Computed values

Task: estimate the r2SCAN result for an N dangling bond backed by two Si, with the N replaced by Se, near the interface of Si₃N₄ on polar Al₀.₂₅Ga₀.₇₅N (3.3 Å deep in a-Si₃N₄ beyond interface no. 1 (metal-polar Al₀.₂₅Ga₀.₇₅N(0001))) (remark: one site in one model; the defect moves or rebonds away from this site; not checked against measurements).
Answer: passivation reaction energy (negative if exothermic) exchanging atoms with trigonal Se and N2 molecules (Fermi level at mid-gap of Al0.25Ga0.75N) 0.98 eV